[GFN1-xTB (tight binding)] GeSi5N8 in Pm, -3.6% biaxial strain in the (001) plane: calculated lowest direct bandgap = 4.115 eV
[DFT-PBE] monoclinic GeSi₁₁ in Cm, +2.4% biaxial strain in the (001) plane: d_max from Ge to its first coordination shell = 2.466 Å, strain perpendicular to the (001) plane = -1.383 %